At the AMSET without the carriers' screening of phonons (r2SCAN's bands fitted to HSE06's, with spin-orbit coupling) level, Cu3WSbTe3 (space group R3m) (temperature: 900, bands: hse06, carriers: electrons, doping: 19) shows a thermoelectric power from AMSET for 10¹⁹ electrons/cm³ at 900 K of -444 uV/K, an AMSET-calculated best-axis power factor (PF) at 900 K, maximized over electron concentration of 33.6 μW/(cm K²) and an AMSET n-type PF_best/PF_worst at 900 K and the optimal doping for the best axis of 1.1.